Simulation summary

crystal; symmetry; case; theory; remark; mean dopant–neighbour distance over the 6 closest atoms [Å]
Rb2NbCl6; Fm-3m; V substituting for Nb, 1 in 4; DFT (r2SCAN); doubtful: the run may have ended in a false, metastable or unconverged electronic or spin state; 2.401
delta3-MoN; -; point defect Pd_Mo (site 1 of 2), 1 of 16 replaced; DFT (r2SCAN); doubtful: a reported test of magnetic order or of stability may not show what is said of it; 2.306